When ZnMnF6 (R-3) is calculated with r2SCAN+U, the ΔEf is -2.6 eV per atom.
We ran r2SCAN on LiEu2NiN2 (Pmmm) and found that its ΔEf is -0.8 eV per atom.
When BaSrTiTcO6 (F-43m) is calculated with r2SCANh, the crystallographic density Dx is 6.21 g/cc.
We ran a study of an altermagnet's splitting in HSE06 (with r2SCAN's k-mesh correction) on monoclinic Cu3Au2O6 (C2) (remark: from a coarse k-mesh) and found that its mean altermagnetic spin-splitting energy calculated with the HSE06 hybrid functional is 0.065 eV.
When CsLi(ClO4)2 (C2) is calculated with HSE06, the calculated min. direct gap is 7.81 eV, the crystallographic density Dx is 2.64 g/cc and the energy above the convex hull of competing phases is 90 meV/atom.
When monoclinic MgIn2Se4 (magnesium indium selenide) (C2/m) is calculated with r2SCAN, the ΔEf is -0.9 eV per atom.
When monoclinic Ba2PrMoO6 (C2/m) is calculated with r2SCAN+U, the ΔEf is -3.0 eV per atom.
When monoclinic Li2YBiI6 (P2_1/m) is calculated with r2SCAN, the calculated min. direct gap is 1.37 eV.
When cubic Fr2SeBr6 (Fm-3m) is calculated with HSE06 under pressure (with r2SCAN+rVV10's cells and pressures), the dE_g/d(ln V) (HSE06) is 2.55 eV and the dE_g/d ln V of the lowest direct gap (HSE06) is 1.60 eV.
We ran r2SCAN+rVV10 on tetragonal Fe2CoIr (P4/mmm) and found that its average volume per atom is 12 Å³ per atom.
We ran r2SCAN0 on cubic MgZrF6 (magnesium fluorozirconate) (Fm-3m) and found that its ΔEf is -4.1 eV per atom.
We ran r2SCAN on rhombohedral Zr2Fe3Ni (R-3m) and found that its maximum on-site magnetic moment is 2.47 Bohr magnetons, its magnetization is 0.00 T, its Fermi-level spin polarization magnitude is 0.0 % and its FM stabilisation energy against the most favourable competing order is -57 meV per magnetic atom.
We ran r2SCAN on hexagonal Y3NiGa3Si2 (P-62m) and found that its calculated band gap is 0.0 eV.
We ran HSE06 on β-dirubidium oxalate and found that its calculated band gap is 4.8 eV.
We ran PBEsol+DMFT at 600 K, paramagnetic on Li2FeO3 (C2/c) (double counting: following, kelvin: 600) and found that its DMFT band gap in the paramagnetic phase is 0.0 eV, its maximum persistent local magnetic moment along one axis in the paramagnetic state (DMFT) is 3.8 Bohr magnetons and its largest equal-time local moment ⟨m_z²⟩^(1/2) from dynamical mean-field theory (DMFT) is 3.97 Bohr magnetons.
We ran r2SCAN+rVV10 on orthorhombic BaNi3Zn2Si3 (Cmcm) and found that its calculated band gap is 0.0 eV.
We ran HSE06 on rhombohedral KErO2 (R-3m) and found that its crystallographic density Dx is 6.33 g/cc and its energy above the convex hull of competing phases is -137 meV/atom. In the lab, KErO2 (R-3m) shows a density of 6.25 g/cm³ (α-NaFeO2 type, X-ray density).
We ran r2SCAN on rhombohedral Ba2Pt (R-3m) and found that its ΔEf is -0.7 eV per atom.
When tetragonal MnNiGe (P4/nmm) is calculated with r2SCAN+rVV10, the total magnetic moment per atom is 1.1 μB per atom.
When BeCrO2 (P42/mmc) is calculated with r2SCAN+U, the total magnetic moment per atom is 0.0 μB per atom.
We ran r2SCAN on orthorhombic K5Fe2P4 (I222) and found that its ΔEf is -0.4 eV per atom.
We ran r2SCAN on monoclinic K17Pb2 (C2/m) and found that its ΔEf is -0.1 eV per atom.
When trigonal LaAlTeO6 (P-31c) is calculated with r2SCAN+rVV10, the average volume per atom is 13 Å³ per atom.
We ran r2SCAN on orthorhombic Y2Sn5 (Pmmn) and found that its ΔEf is -0.5 eV per atom.
When orthorhombic Li2MgBr4 (Cmmm) is calculated with r2SCAN+rVV10, the calculated band gap is 5.4 eV.
When tetragonal Sr3Fe2O5Cl2 (I4/mmm) is calculated with r2SCAN, the total magnetic moment per atom is 0.0 μB per atom.
When rhombohedral Li5DyS4 (R-3m) (compare: mixture) is calculated with RPBE against the same mixture, the RPBE reaction energy for formation from the competing phases is 29 meV/atom.
When orthorhombic Tl4HgTe3 (Iba2) is calculated with r2SCAN+rVV10, the crystallographic density Dx is 8.94 g/cc and the cohesion energy is 2.50 eV per atom.
When rhombohedral NaCoCrF6 (R3) is calculated with PBE, the total magnetic moment per atom is 0.0 μB per atom.
We ran HSE06+D3 on monoclinic AuSCl (P2_1/m) and found that its calculated band gap is 0.9 eV.
We ran r2SCAN on NaPdAs (P63/mmc) and found that its average volume per atom is 17 Å³ per atom.
We ran PBEsol+DMFT at 600 K with a fixed double counting, paramagnetic on hexagonal CoTe (cobalt monotelluride) (P6_3/mmc) (double counting: fixed, kelvin: 600) and found that its energy gap from paramagnetic DMFT is 0.0 eV, its DMFT mass renormalization is 2.1, its γ per formula unit (DMFT) is 9.2 mJ/(mol K²), its maximum persistent local magnetic moment along one axis in the paramagnetic state (DMFT) is 0.6 Bohr magnetons and its largest equal-time local moment ⟨m_z²⟩^(1/2) from dynamical mean-field theory (DMFT) is 1.49 Bohr magnetons.